{"compound": "one La atom replacing Hf in the TiN(111)/o-Hf0.5Zr0.5O2/TiN(111) structure with 5.6 added O per nm²", "system": "site 2.8 Å from the electrode's outer plane (interface 1), 7 O neighbours, 6.3×10¹³ /cm²", "method": "LAK", "remark": "one site in one model; the oxide holds a little charge at the Fermi level; only its sign was checked against measurements", "electron barrier shift (positive for an increase in effective work function) [eV]": 0.10}
{"compound": "diamond cubic silicon", "system": "manganese interstitial, charge +1, spin 2, about C3v symmetry, nucleus: Si with 4 Si at 2.35 to 2.36 Å, 4.53 Å from the atom with the most spin, mean of 6 alike", "method": "DD-PBE0 on HSE06 geometries", "atomic spin population (Voronoi partitioning) [electrons]": 0.004}
{"compound": "aqueous cleavage of the B-O bond of B(OH)2-OSi(OH)3 (a cluster model of borosilicate glass) by HF2⁻ with NH4⁺", "system": "3 more waters included explicitly, 1 mol dm⁻³ etchant with its components already associated, proceeds associatively", "method": "ωB97M-V/SMD//B3LYP-D4", "remark": "this method missed its lab check", "G_rel of the product complex (25 °C, reference: infinitely separated reactants) [kJ mol⁻¹]": -12.1}
{"compound": "perovskite SrTiO3 with 3 Sr replaced by Ba in a supercell of 4 formula units", "system": "lowest arrangement found, (111) film at 0% biaxial strain, space group Pm, pseudocubic axes a ≤ b ≤ c", "method": "DFT-PBEsol", "remark": "not checked against measurements; for one orientation of the dopants; omits the quantum motion that keeps real SrTiO3 non-polar; includes local shifts around the defects", "site-averaged Ti polar displacement δ_a [Å]": 0.077, "mean Ti polar displacement ⟨u_b⟩ [Å]": 0.095, "average polar displacement of Ti along c [Å]": 0.095}
{"compound": "Mg-doped Σ5 (310)[001] symmetric tilt grain boundary in fcc Cu", "system": "on Cu sites, solute coverage 2.47 atoms/nm²", "method": "r²SCAN + Landauer transport", "remark": "this method missed its lab check on pure metals' clean boundaries; may not be converged", "Δγ_GB (specific resistance change from the clean GB) [fΩ m²]": -0.002, "specific resistance [fΩ m²]": 0.151, "average probability of electron reflection [%]": 14.7, "area-normalized Landauer conductance [×10¹⁵ S/m²]": 0.9755}
{"compound": "theta-aluminum oxide", "system": "aluminum–oxygen divacancy, global-minimum configuration found for each charge state", "method": "DD-r²SCAN", "remark": "not checked against measurements", "min eig(P_ij), elastic dipole tensor, q = -1, E_F − E_VBM = 0 (positive for expansion) [eV]": -17.0, "elastic dipole tensor, middle principal component, q = -1, E_F at VBM, positive if the defect expands the lattice [eV]": -0.6, "largest elastic dipole eigenvalue at charge -1, Fermi energy at the valence-band maximum (positive if the lattice expands) [eV]": 6.7}
{"compound": "β-Si3N4", "space_group": "P63/m", "system": "P on Si's site, charge -2, spin 1/2, about C1 symmetry, nucleus: Si with 4 N at 1.72 to 1.75 Å, 2.89 Å from the atom with the most spin, mean of 2 alike", "method": "r²SCAN on HSE06 geometries", "remark": "this charge is never the stable one; the isotropic part lacks core polarization", "²⁹Si isotropic hyperfine coupling constant [MHz]": -35.3, "anisotropic HF interaction constant b for ²⁹Si (defined by A∥ = a + 2b) [MHz]": -2.06}
{"compound": "α-cristobalite SiO2(101) with 4.9 F per nm²", "system": "etch step (*O)SiF3 + HF(g) + H2O(g) → *OH + H2O(g) + SiF4(g) (HF breaking the last Si-O back bond, with H2O as the proton's relay; once the site has reacted with 2 HF), 1.63 nm² cell", "method": "r²SCAN+rVV10", "remark": "this method missed its lab check on barriers; a higher saddle may lie on the way; the saddle covers only a later part of the step", "E_a (from the adsorbed state) [eV]": 0.69, "transition-state energy relative to the separated reactants [eV]": -0.55, "effective barrier (largest energy rise from an earlier to a later state along the pathway, including desorption) [eV]": 1.11}
{"compound": "adsorbate-free (111) surface of CoSi2 with Si/Co/Si as its top three atomic layers", "system": "C atom (bonded to 3 H, and to Si of the surface) of intact adsorbed CH3, adsorption density 0.91 nm⁻²", "method": "RPBE ΔSCF on r²SCAN+rVV10 geometries", "remark": "its lab check passed, but had no case like this", "C 1s core-electron binding energy (CEBE) from E_F on a scale anchored to one measured line [eV]": 283.27}
{"compound": "an extra Au atom in amorphous As2Se3", "system": "mean over cells' lowest sites", "method": "r²SCAN+rVV10 on r²SCAN geometries", "remark": "not checked against measurements; a learned potential made the glass; the guest binds to a flaw of the glass in some cells; a charge between them is left out, as it didn't stay on the guest; inside a band", "ε(+/3+) − E_v [eV]": -0.16}
{"compound": "the reaction Mo(CH3C(O)CHC(CH2)O)* → Mo* + CH3C(O)CHC(CH2)O* on Mo(321)", "method": "RPBE//rev-vdW-DF2", "remark": "this method puts whole depositions too far uphill", "reaction energy E_rxn, non-interacting separate adsorbates [eV]": -0.13}
{"compound": "IGZO (InGaZnO4)", "space_group": "P2/m, No. 10", "system": "oxygen self-interstitial, no cation disorder, net spin moment per supercell 1 μB in charge state -1 and 0 μB in charge state -2", "method": "DD-r²SCAN", "remark": "one charge is never the lowest (negative U)", "mass-weighted lattice relaxation ΔQ between the -1 and -2 charge states [amu^½ Å]": 4.44, "maximum atomic displacement between charge states -1 and -2 [Å]": 0.47}